## amorphous SiO2 with 4.1 Si-CH3 per nm², etch step (*O)2Si(CH3)2 + HCl(g) → (*O)2SiCl(CH3) + CH4(g) (HCl replacing CH3), at the Si that starts bonded to O at 1.64, O at 1.65, C at 1.84 and C at 1.85 Å, whose 1.84 Å bond breaks, 1.45 nm² cell
HSE06-D3(BJ)//r2SCAN+rVV10 with a ωB97M-V cluster correction results
remark: not checked against measurements; one patch of a glass that a learned potential made; one site of one small amorphous model
reactant adsorption energy (negative if bound): -0.30 eV

## adsorbed PF3 on β-phase Mo2N(001) with a mixed Mo–N termination
optB88-vdW//rev-vdW-DF2 results
remark: the same calculation in rev-vdW-DF2 missed its lab check on binding energies; some starts fell apart, so it may be short-lived
harmonic ΔG_ads at 200 °C, 10 Pa: -0.24 eV
harmonic ΔG_ads at 300 °C, 10 Pa: 0.01 eV
harmonic ΔG_ads at 400 °C, 10 Pa: 0.25 eV

## hydroxylated monoclinic ZrO2(-111), with 4.5 bridging OH per nm², reaction O-H* + Hf(OtBu)4 → O-Hf(OtBu)3* + tBuOH (Hf(OtBu)4 = tetrakis(tert-butoxo)hafnium), 1.33 nm² cell, gas at 10 Pa
transition-state theory on rev-vdW-DF2//r2SCAN+rVV10 results
remark: this method missed its lab check on sticking probabilities
log10 kr (reverse reaction, kr in s⁻¹) at 250 °C: 13.0
lg of the reactive collision probability at the surface at 250 °C: 0.0

## the gas-phase dissociative electron attachment e⁻ + AlH2(PH3) → AlH(PH3)⁻ + H
PBE0-D3(BJ)//ωB97X-D3(BJ) results
remark: not checked against measurements
0 K thermochemical limit for the reaction: 1.97 eV

## cubic SrTiO3, sodium at the titanium position, best-case growth conditions for incorporation, μ_Na = -1.91 eV and μ_Ti = -8.87 eV with the elemental standard states as zero
r2SCAN with HSE06 band edges results
remark: not checked against measurements
ΔEf(q = -1) with the Fermi energy at the VBM: 5.41 eV
ΔEf(q = -3) with the Fermi energy at the VBM: 6.24 eV
defect formation energy E^f for a mid-gap Fermi level: 1.25 eV

## fluorinated monoclinic HfO2(-111), with 18.3 F per nm², surface Hf atom (bonded to 4 F and 4 O; 2.2 Å below the adsorbate-free surface's top heavy atom) beside intact adsorbed EtSH, coverage 0.76 per nm²
PBEsol ΔSCF on r2SCAN+rVV10 geometries results
remark: its lab check passed, but had no case like this; the surface is metastable, as it has a lower form; a bond of the surface opens; less sure for a transition metal in a compound
Hf 4f7/2 BE shift from the substrate signal: 0.91 eV

## GaN, manganese at the gallium position adjacent to a vacancy on the gallium sublattice, spin magnetic moments of 5 and 4 μB in charge states 0 and -1, respectively
r²SCAN results
remark: the spin is unsure; a lower electronic state was found; such energies were too low in their lab check
Eem^vert (e⁻ capture, initial q = 0): 1.03 eV
vertical defect-to-conduction-band transition energy, initial charge -1: 1.77 eV
classical (Franck-Condon) emission energy for radiative hole capture at charge -1: 0.60 eV
vertical absorption energy for exciting a valence band electron to the defect at charge 0: 1.33 eV

## rubidium interstitial in amorphous Al2O3, EF = (E_VBM + E_CBM)/2
HSE06 on r2SCAN geometries results
remark: not checked against measurements; a learned potential made the glass
lowest-energy charge state: 1 e

## CH3C(C)CH adsorbed on W(110)
rev-vdW-DF2 results
Bader net charge Q_ads: -1.57 e
ΔΦ upon adsorption (1 adsorbate per 1.14 nm²): -0.55 eV
highest-frequency harmonic mode of the adsorbate: 3031 cm^-1

## Ti5Si3 (space group P63/mcm), Ni migration by the vacancy mechanism, on Ti's site, paired with a vacancy of Ti
r²SCAN results
remark: this method missed its lab check; a lower electronic state may exist
activation energy for diffusion with a frozen-in vacancy concentration: 2.43 eV

## the gas-phase ion-pair formation e⁻ + SiPhF3 → SiF3⁻ + Ph⁺ + e⁻
r2SCAN-D4//ωB97X-D3(BJ) results
remark: not checked against measurements
0 K thermochemical limit for the reaction: 10.44 eV

## bare Co(0001), band of the C-C stretch of CH3 bonded to C (mixed with the rock of CH3 bonded to C; skeletal bend at S bonded to C and three Co; one mode per cell) at the reacting site after the step EtSH → SEt* + H* (EtSH dissociates at a bond to H), 0.8 nm² cell
r2SCAN+rVV10 results
remark: the product may have lower forms
mean bond distance of the stretching bonds: 1.511 Å
Cartesian harmonic force constant k coupling the two atoms along their bond: 19.2 eV/Å²
fraction of the band's vibrational character from the assigned motion: 43 %

## amorphous In-Ga-Zn-O (In:Ga:Zn = 1:3:2), O atom (bonded to 2 In and 1 Ga; 3.95 Å from the defect) at an O vacancy (charge 0; the missing O was bonded to 1 In, 1 Ga and 1 Zn; nearest metals Zn at 1.7 Å, In at 2.0 Å, Ga at 2.6 Å, Zn at 3.2 Å and Ga at 3.6 Å)
HSE06 on r2SCAN geometries results
remark: such values missed their lab check; a learned potential made the glass
¹⁷O C_Q: 3.99 MHz

## Mo at the Σ3 (112)[1-10] symmetric tilt grain boundary in fcc Rh, substituting for Rh 1.4 Å from the boundary plane, one solute atom per 0.71 nm²
r²SCAN results
remark: this method missed its lab check
solute segregation energy, referenced to a substitutional site in bulk Rh (negative values favour segregation): 0.06 eV

## the reaction cyclo[CCHCH2CH(O)CHCH]* → cyclo[CCHCHCH(O)CHCH]* + H* on Ru(10-15)
r2SCAN+rVV10//rev-vdW-DF2 results
remark: the same calculation in rev-vdW-DF2 missed its lab check
forward activation barrier from the adsorbed reactant: 0.56 eV

## PtSi (011) surface (space group Pnma), outer planes as cut: Si2/Pt2/Pt2/Si2 at depths of 0.0/0.9/1.2/2.1 Å, axes: 5.7 × 3.6 × 6.0 Å
optB88-vdW//rev-vdW-DF2 results
remark: not checked against measurements
surface energy: 1.22 J/m²

## gas-phase abstraction reaction of PtCl2(CO)2 with SiH3 to give PtCl(CO)2 and SiH3Cl
r2SCAN-D4//ωB97X-D3(BJ) results
remark: the same calculation in ωB97M-V missed its lab check on activation energies; strong spin-orbit coupling is left out
doublet TS enthalpy relative to isolated reactants (T = 298 K): -49.2 kJ mol⁻¹

## Mo (space group Im-3m), Cl at a vacancy trap site, relative to the vacancy-free host, Cl adjacent to 9 Mo, HCl as Cl source and H2 as by-product
PBEsol on rescaled r2SCAN geometries results
remark: not checked against measurements
solution energy without ZPE correction: 3.57 eV
zero-point-corrected dissolution energy (zero-point term from r²SCAN): 3.56 eV

## the gas-phase dissociative ionization e⁻ + ZnMeF → ZnF⁺ + CH3 + 2 e⁻
PBE0-D3(BJ)//ωB97X-D3(BJ) results
remark: not checked against measurements
0 K thermochemical limit for the reaction: 12.66 eV

## amorphous In-Ga-Zn oxide (In:Ga:Zn = 2:1:2), Zn atom (bonded to 5 O; 2.69 Å from the defect) at interstitial H (charge -1; as a hydroxyl; nearest metals Ga at 2.4 Å, Zn at 2.4 Å, Zn at 2.6 Å, Zn at 2.7 Å and Zn at 2.9 Å)
LAK on r2SCAN geometries results
remark: such values missed their lab check; a learned potential made the glass; metals trap two of the electrons, and in HSE06 such forms are almost never as stable as charge +1; includes a lasting rearrangement of the glass
electric quadrupole interaction constant C_Q(⁶⁷Zn): -20.2 MHz

## alpha-Al2O3 (space group R-3c), interstitial oxygen adjacent to interstitial oxygen, charge +1, spin 1/2, about C1 symmetry, nucleus: O with 1 O at 1.39 Å and 2 Al at 1.80 to 1.83 Å, part of the defect, 2.14 Å from the atom with the most spin
DD-PBE0 on HSE06 geometries results
a_iso(¹⁷O): -0.95 MHz
axial component of the ¹⁷O hyperfine tensor, (A∥ − A_iso)/2: -8.80 MHz
electric quadrupole interaction constant eQV_zz/h of O-17: -17.1 MHz
spin-up minus spin-down electron count in the atom's Voronoi cell: 0.048 electrons

## initially clean amorphous InGaZnO4 with 1.7 O atoms per nm² each replaced by 2 F, reaction O(surface) + F2(g) → 2 F(surface) + 1/2 O2(g), simulation cell with a 1.16 nm² cross-section parallel to the surface
rev-vdW-DF2//r2SCAN+rVV10 results
remark: not checked against measurements; one patch of a glass that a learned potential made
cumulative average reaction energy up to this coverage, starting from zero: -4.75 eV

## gaseous CH2ClBr, name: bromochloromethane
CCSD(T)//ωB97X-D3(BJ) results
remark: not checked against measurements; not a one-electron transition, so may not be a spectrum's first strong band
E(neutral) − E(anion) at the optimised anion geometry (weakly bound fragments): 3.62 eV

## an isolated pair of neutral Cl and Sn atoms, lowest electronic state found, positive if the Sn end is positive
scalar-relativistic r2SCAN results
dipole moment at a separation of 2 Å: 0.07 D
dipole moment at a separation of 2.2 Å: 1.34 D